First-principles data

formula, space group, theory, formation energy [eV/atom]
Ba2YNbO5(O2), Cm, r2SCAN meta-GGA, -3.0
YPI, C2/m, r2SCAN+rVV10, -1.4
K4FeCrO8, Pmn21, r2SCAN+U, -1.7
CeFeGe3, I4mm, r2SCAN meta-GGA, -0.4
KTh2PaAs4, R-3m, r2SCAN meta-GGA, -1.3
MgPt2Au, P2/m, r2SCAN meta-GGA, -0.4
Pd3B, Pnma, r2SCAN meta-GGA, -0.3
LaMo6Se8, R-3, r2SCAN meta-GGA, -0.9